formula, symmetry, case, method, remark, result
CaYNi2As2, #164, "antimony atom occupying an arsenic lattice site, 12.5% Sb", r2SCAN meta-GGA, -, unit cell dimension a 4.043 Å; cell parameter along the c axis 8.099 Å; average distance from the impurity site to the 3 nearest atoms 2.451 Å; relative change in volume per atom 2.135 %
Sc3MnS6, #146, "lead atom occupying a scandium lattice site (site 1 of 3), 1 in 9", r2SCAN meta-GGA, -, unit cell dimension a 6.419 Å; cell parameter along the c axis 17.41 Å; average distance from the impurity site to the 6 nearest atoms 2.863 Å; relative change in volume per atom 1.686 %
Ru2Rh3Co5, #156, "iron atom occupying a cobalt lattice site (site 5 of 5), 20% Fe", r2SCAN meta-GGA, -, unit cell dimension a 2.643 Å; cell parameter along the c axis 20.80 Å; average distance from the impurity site to the 12 nearest atoms 2.636 Å; relative change in volume per atom 0.964 %
Ti3AlC, R-3m, "Sn substituting for Al, 1 in 7", r2SCAN meta-GGA, -, unit cell dimension a 5.905 Å; cell parameter along the c axis 7.230 Å; average distance from the impurity site to the 12 nearest atoms 2.995 Å; relative change in volume per atom 0.599 %
Mn8Co, #139, -, DFT (PBEsol), not the ground state; doubtful, unit cell dimension a 7.328 Å; cell parameter along the c axis 3.449 Å; ρ 8.938 g/cc; mean nearest-neighbour (NN) spacing 2.422 Å; avg. distance from Mn to its 12 NNs 2.443 Å
stannite CZTSe, -, "cobalt atom occupying a copper lattice site, 1 in 8", r2SCAN meta-GGA, -, unit cell dimension a 5.717 Å; cell parameter along the c axis 11.39 Å; average distance from the impurity site to the 4 nearest atoms 2.409 Å; relative change in volume per atom 0.724 %
RuCoNi, I4mm, -, DFT (PBEsol), -, unit cell dimension a 2.551 Å; cell parameter along the c axis 10.48 Å
YRh3P, #107, -, r2SCAN meta-GGA, -, unit cell dimension a 3.965 Å; cell parameter along the c axis 10.39 Å
zinc-blende BP, F-43m, "Fe substituting for B, 1 in 27", r2SCAN meta-GGA, -, unit cell dimension a 4.553 Å; average distance from the impurity site to the 4 nearest atoms 2.101 Å; relative change in volume per atom 1.372 %
AgIn5, -, "(110) thin film, about 9 Å thick", DFT (PBEsol), -, unit cell dimension a 4.549 Å; b-axis length 13.73 Å; mean nearest-neighbour (NN) spacing 3.065 Å; thickness d from the bottommost to the topmost atom 7.173 Å
Y6NiSn2, #189, "germanium atom occupying a tin lattice site, 1 in 6", r2SCAN meta-GGA, -, unit cell dimension a 8.439 Å; cell parameter along the c axis 3.934 Å; average distance from the impurity site to the 11 nearest atoms 3.323 Å; relative change in volume per atom -1.359 %
scheelite-type SrMoO4, I41/a, "Ni substituting for Mo, 1 in 4", HSE06 hybrid DFT, -, unit cell dimension a 5.408 Å; cell parameter along the c axis 12.17 Å; average distance from the impurity site to the 4 nearest atoms 1.724 Å; relative change in volume per atom 0.462 %
YCoF5, #15, "sulfur atom occupying a fluorine lattice site (2-fold site), 1 in 20", r2SCAN meta-GGA, -, unit cell dimension a 9.103 Å; b-axis length 6.659 Å; cell parameter along the c axis 7.459 Å; average distance from the impurity site to the 2 nearest atoms 2.348 Å; relative change in volume per atom 1.416 %
V2TaNbO8, Cmm2, -, r2SCAN meta-GGA, -, unit cell dimension a 6.613 Å; b-axis length 6.618 Å; cell parameter along the c axis 6.057 Å
In2Ga2P3Sb, #6, "arsenic atom occupying an antimony lattice site, 1 in 4", r2SCAN meta-GGA, -, unit cell dimension a 7.133 Å; b-axis length 4.095 Å; cell parameter along the c axis 7.181 Å; average distance from the impurity site to the 4 nearest atoms 2.527 Å; relative change in volume per atom -1.619 %
silver(I) arsenate, #161, -, r2SCAN meta-GGA, -, unit cell dimension a 8.693 Å; cell parameter along the c axis 10.61 Å
ilmenite-type zinc metasilicate, #148, "gallium atom occupying a zinc lattice site, 1 in 8", r2SCAN meta-GGA, -, unit cell dimension a 4.750 Å; cell parameter along the c axis 14.03 Å; average distance from the impurity site to the 3 nearest atoms 1.952 Å; relative change in volume per atom 1.914 %
FeCoNi4, #156, "ruthenium atom occupying an iron lattice site, 25% Ru", r2SCAN meta-GGA, -, unit cell dimension a 2.483 Å; cell parameter along the c axis 12.28 Å; average distance from the impurity site to the 12 nearest atoms 2.528 Å; relative change in volume per atom 1.263 %
Ba3Hf2O7, #139, -, r2SCAN meta-GGA, -, unit cell dimension a 4.161 Å; cell parameter along the c axis 21.78 Å
Ga2SSe2, #8, -, r2SCAN meta-GGA, -, unit cell dimension a 6.750 Å; b-axis length 11.39 Å; cell parameter along the c axis 3.834 Å; ρ 4.508 g/cc; mean nearest-neighbour (NN) spacing 2.304 Å; avg. distance from Ga to its 4 NNs 2.391 Å
Rh3Cu, #187, -, r2SCAN meta-GGA, -, unit cell dimension a 2.675 Å; cell parameter along the c axis 8.609 Å
W4S3Se5, #6, "tantalum atom occupying a tungsten lattice site (site 3 of 4), 25% Ta", r2SCAN+D3(BJ), -, unit cell dimension a 5.703 Å; b-axis length 3.289 Å; cell parameter along the c axis 12.71 Å; average distance from the impurity site to the 6 nearest atoms 2.505 Å; relative change in volume per atom 1.604 %
Ti7Nb3, C2/m, -, DFT (PBEsol), -, unit cell dimension a 13.59 Å; b-axis length 4.594 Å; cell parameter along the c axis 5.624 Å; ρ 6.087 g/cc; mean nearest-neighbour (NN) spacing 2.704 Å; conventional unit-cell parameter β 107.4 degrees
MoReS2Te2, #44, -, r2SCAN meta-GGA, -, unit cell dimension a 7.023 Å; b-axis length 7.350 Å; cell parameter along the c axis 10.31 Å
potassium niobate, #6, "aluminum atom occupying a niobium lattice site, 1 in 8", DFT (PBEsol), "doubtful: the cells may differ in a second way, such as a distortion that only some of them made, so their differences needn't come from the stated change", unit cell dimension a 3.993 Å; b-axis length 3.965 Å; cell parameter along the c axis 3.968 Å
Ta3W4Mo, #123, "bismuth atom occupying a tantalum lattice site (site 2 of 2), 1 in 12", r2SCAN meta-GGA, -, unit cell dimension a 3.214 Å; cell parameter along the c axis 12.94 Å; average distance from the impurity site to the 8 nearest atoms 2.866 Å; relative change in volume per atom 1.160 %
Ba2RuO2Se2, C2/m, -, r2SCAN meta-GGA, -, unit cell dimension a 12.36 Å; b-axis length 4.033 Å; cell parameter along the c axis 7.229 Å; conventional unit-cell parameter β 120.3 degrees
IrPt2Ni9, P4/mmm, -, DFT (PBEsol), -, unit cell dimension a 3.591 Å; cell parameter along the c axis 10.76 Å
Bi3InS6, #36, "phosphorus atom occupying a sulfur lattice site (site 1 of 4), 1 in 24", r2SCAN meta-GGA, -, unit cell dimension a 11.26 Å; b-axis length 13.88 Å; cell parameter along the c axis 6.703 Å; average distance from the dopant site to its nearest neighbor 2.510 Å; relative change in volume per atom 2.150 %
Rh3Pt12Cu, P4/mmm, -, DFT (PBEsol), -, unit cell dimension a 3.877 Å; cell parameter along the c axis 15.47 Å
GaAl5N4P2, #156, "arsenic atom occupying a phosphorus lattice site (next to 4 Al), 1 in 8", r2SCAN meta-GGA, -, unit cell dimension a 3.346 Å; cell parameter along the c axis 16.56 Å; average distance from the impurity site to the 4 nearest atoms 2.306 Å; relative change in volume per atom 0.513 %
YRh2Pt, #12, "cobalt atom occupying a platinum lattice site (site 1 of 2), 1 in 9", r2SCAN meta-GGA, -, unit cell dimension a 9.122 Å; b-axis length 5.258 Å; cell parameter along the c axis 9.200 Å; average distance from the impurity site to the 6 nearest atoms 2.575 Å; relative change in volume per atom -0.615 %